Calculated properties

*RuO3 → *RuO2 + *O over Ru(10-11) / harmonic transition-state theory on optB88-vdW//rev-vdW-DF2 (remark: the same calculation in rev-vdW-DF2 missed its lab check on barriers) / log10(kf/s⁻¹) at 200 °C: 12.2 / log10(kf/s⁻¹) at 300 °C: 12.4 / log10(kf/s⁻¹) at 400 °C: 12.5 / log10 of the reverse rate constant in s⁻¹ at 300 °C, per site at unit coverages: 1.1 / log10 of the reactive uptake coefficient per gas-surface collision at T = 300 °C: 0.0
3C-SiC (F-43m) with Bi on 0.926% of the Si sites (4.5×10²⁰ cm⁻³), periodic array of neutral dopants, at the undoped r2SCAN lattice, no spin-orbit coupling / DFT-r2SCAN (remark: not checked against measurements) / change in VBM energy due to doping, with the host atom cores as reference: -0.019 eV / Bloch character retained by the valence band edge: 99 % / Bi character of the VBM: 0.3 % / ΔEC on doping (host-core aligned): -0.015 eV / unfolded spectral weight of the conduction band minimum: 99 % / percentage contribution of bismuth to the conduction band minimum (CBM): 1.9 %
gas-phase reaction GeCl3(NHiPr) → GeHCl3 + HN=CMe2 / CCSD(T)//PBE0-D3(BJ) (remark: not checked against measurements) / heat of reaction at 298 K (ΔH, negative if exothermic): 104.2 kJ/mol
Ge:Sn (Fd-3m, [Sn] = 2.0×10²⁰ cm⁻³, 0.463% of Ge sites), periodic array of neutral dopants, at the undoped r2SCAN lattice, no spin-orbit coupling, conduction band edge taken at L / LAK on r2SCAN geometries (remark: not checked against measurements) / free-carrier-to-dopant ratio n_free/N_dop (carriers in host bands): 0.00
amorphous InGaZnO4 of low density (5.24 g/cm³), O atom (bonded to 2 In and 1 Ga at 1.81 to 2.16 Å), defect-free, quenched sample 2 / LAK on r2SCAN geometries (remark: such values missed their lab check; a learned potential made the glass) / ¹⁷O quadrupole coupling C_Q (eQV_zz/h): 4.51 MHz
amorphous In-Ga-O (In:Ga = 1:1) containing one interstitial O2 molecule, at a site beside a void where it rests at charge 0 as a triplet O2 molecule, with O bonded to no metal, and O bonded to no metal / DD-PBE0 (remark: a learned potential made the glass; not checked against measurements, and a related check on crystals missed; one site in one model) / (0/2−) thermodynamic transition level below the conduction band edge: 1.19 eV / (0/−) thermodynamic transition level below the conduction band edge: 1.32 eV / (−/2−) thermodynamic transition level below the conduction band edge: 1.06 eV
Y- and Nb-codoped o-ZrO2 (Pca2₁), Y at 6.25% and Nb at 6.25% of the cation sublattice, (001) film at -2% biaxial strain, one quasi-random Zr28Y2Nb2O64 cell, single domain, axis 1 the long one and 3 along the polarization as counted from fluorite / DFT-r2SCAN (remark: not checked against measurements) / stress-form piezoelectric constant (e33): -0.80 C/m2 / stress-form piezoelectric constant (e31): -1.10 C/m2 / stress-form piezoelectric constant (e32): -1.95 C/m2 / stress-form piezoelectric constant (e15): -0.08 C/m2 / stress-form piezoelectric constant (e24): 0.92 C/m2
InAl7N8 in Cm, monoclinic, K_In center, an ordered alloy / DFT-HSE06 (remark: the host's gap may be too narrow) / (−/2−) thermodynamic transition level above the valence band edge: 2.34 eV / (−/2−) thermodynamic transition level below the conduction band edge: 2.21 eV
Ta(NH3)F5* → Ta(NH3)F4* + F* on the N-terminated ε-TaN(10-11) surface / r2SCAN+rVV10//rev-vdW-DF2 (remark: this method puts whole depositions too far uphill) / ΔEr (each adsorbed species calculated separately): -1.00 eV
a-SiO2 slab with 4.1 surface OH per nm², reaction O-[C2H6ClSi]* + Hf(NMe2)4 → O-Hf(NMe2)3* + [C2H6ClSi]NMe2 (Hf(NMe2)4 = tetrakis(dimethylamido)hafnium) at a full inhibitor layer of dichlorodimethylsilane (bound by SiMe2Cl2 + H* → SiC2H6Cl* + HCl; 2.8 per nm²), 1.45 nm² cell / r2SCAN+rVV10 (remark: not checked against measurements; an unconfirmed saddle; one patch of a glass that a learned potential made; the slab has a lower form) / apparent barrier (transition state vs. separated reactants): 1.92 eV / Ea from the adsorbed state: 2.59 eV
F at the grain boundary of a Σ7 (321)[-111] symmetric tilt bicrystal of bcc Mo, 1.08 solute atoms per nm² / DFT-PBEsol (remark: the same calculation in r2SCAN missed its lab check) / ΔE_seg of the lowest-energy segregation site vs. the most stable bulk Mo site (negative = favourable): -2.57 eV
Ti3AlC in Pm-3m, r2SCAN structure / PBEsol + Boltzmann transport with a constant relaxation time (remark: the same calculation in r2SCAN missed its lab check on Hall coefficients for a constant mean free path; the lattice has imaginary phonons at 295 K in one or more functionals) / normal Hall coefficient at 295 K (low field, negative for n-type conduction): 1.88 ×10⁻¹⁰ m³/C
one Mg atom filling a single Al vacancy 4.1 Å beneath the Al/Co-terminated (110) facet of CoAl / rev-vdW-DF2 / Mg height above the topmost atoms of the clean surface: -4.11 Å / Mg off-centering distance: 0.01 Å / distance between Mg and the closest Co atom: 2.50 Å / distance between Mg and the closest Al atom: 2.83 Å / net charge on magnesium (Bader partitioning): 1.49 e / max. host atom displacement: 0.08 Å
reaction MoH2Cl4(g) → MoH2Cl3(g) + Cl(g) / ωB97M-V//ωB97X-D3(BJ) (remark: not checked against measurements; the neutral has a lower form) / 0 K bond dissociation energy: 1.72 eV
gas-phase electron-impact dissociative ionization SnFCl + e⁻ → Cl⁺ + SnF + 2e⁻ / r2SCAN-D4//ωB97X-D3(BJ) (remark: not checked against measurements) / Eth (thermochemical, 0 K): 17.12 eV
neutral Ne atom interacting with a neutral Sr atom in vacuum, lowest electronic state found, head-on collision, by centre-of-mass energy / scalar-relativistic PBE0 (remark: not checked against measurements) / distance of closest approach r0 at E = 1000 eV: 0.4609 Å / distance of closest approach r0 at E = 3000 eV: 0.3009 Å